HSE06 predicts that BeCsAs (C2/m) has a computed smallest direct gap of 2.370 eV.

HSE06 predicts that CuSr₂O₂Br (R3̄m) has a computed band gap of 4.0 eV.

HSE06 predicts that Pd₅NiHf₃Mg₃ (Cmm2) has a volume of 17 Å³/atom.

MACE-MPA-0 (machine-learned potential) gives ZnPdPtSc (I4̄m2) (remark: without LO-TO splitting) a highest zone-center phonon of 227 cm-1.

PBEsol gives Ni3PdCd8 (Pm-3m) a bulk modulus of 85 GPa.

HSE06 gives MgY2In (Immm) a volume of 27 Å³/atom.

HSE06 predicts that In₂Cu₃PdZr₂ (P4̄m2) (remark: doubtful: it includes the strain energy of another functional's geometry) has a formation energy of -0.5 eV/atom.

r2SCAN gives BeZn4Se4Te (Cm) a static dielectric constant of 10.

PET-OMat-S (machine-learned potential) predicts that ScNiGe (P63mc) has a formation energy of -0.8 eV/atom.

r2SCAN predicts that ZnMgO₂ (P4/mmm) (+3% uniaxial strain along [110], other dimensions held) has a mean distance to the nearest neighbour of 2.117 Å, a shortest distance from O to its first shell of neighbours of 2.117 Å and a longest distance from O to its first shell of neighbours of 2.185 Å.

r2SCAN predicts that MgCaPH (R3̄m) (-1% biaxial strain in the (11-20) plane) (remark: without LO-TO splitting) has a highest zone-center phonon of 1189 cm-1.

PET-OMat-S (machine-learned potential) gives Y3In (P4/mmm) a lowest optical phonon at the zone centre (negative if imaginary) of 88.47 cm⁻¹.